{"formula": "non-crystalline InGaZnO4", "case": "24 Ga atoms, non-defective cell, melt-quench realization 4", "xc": "r2SCAN meta-GGA", "remark": "such values missed their lab check; a learned potential made the glass", "mean abs(C_Q) of Ga-71 over all sites [MHz]": 16.1, "mean absolute ⁷¹Ga C_Q of the 17 GaO4 sites [MHz]": 17.6, "mean absolute ⁷¹Ga C_Q of the 5 GaO5 sites [MHz]": 13.2}